crystal & theory & remark & dielectric film density [g cm⁻³] & ε∞ of the gate dielectric \\
\hline
amorphous Al0.7Ti0.3O1.65/GaN heterojunction & r2SCAN & a learned potential made the glass & 3.057 & 3.242 \\
amorphous Be0.7B0.3O0.84N0.21/GaN heterojunction & r2SCAN & a learned potential made the glass & 2.177 & 2.717 \\